Calculated properties

Hf substituting for Zr at the 180° domain wall on (110) in ferroelectric orthorhombic (Pca2_1) Hf0.5Zr0.5O2, with the tetragonal pattern reversed and the polar layers in register, cations ordered in planes that alternate along c, charge 0, defect at (0, 0.5, 0.5) of the non-polar parent's cell, one defect per 74 Å² of wall by r2SCAN+rVV10 => min. Hf bond length (most stable DW site) 2.02 Å, q_Bader(Hf) at the most stable domain-wall site 2.73 e, d_min(Hf) in the preferred domain 2.03 Å, net atomic charge of Hf from Bader analysis, preferred domain 2.73 e